According to HSE06+D3(BJ)//r2SCAN+rVV10, Sb_4 cluster on monolayer MoSe₂ (lowest form found, unreacted with the surface) (remark: the same calculation in r2SCAN+rVV10 missed its lab check) has a −E_form per atom of the adsorbed cluster, relative to isolated adatoms (positive = stable) of 2.08 eV, an average binding energy per atom of the supported cluster, free-atom reference (positive = bound) of 2.58 eV and an energy required to break up into separate 2- and 2-atom clusters on the surface of 3.23 eV.